Within HSE06, Cs4K2O6 (Amm2, No. 38) is found to have a calculated minimum direct band gap of 3.78 eV.

Within r²SCAN+rVV10, Cl3Rb (P4/mmm, No. 123) is found to have a cell volume per atom of 34.2 A^3/atom.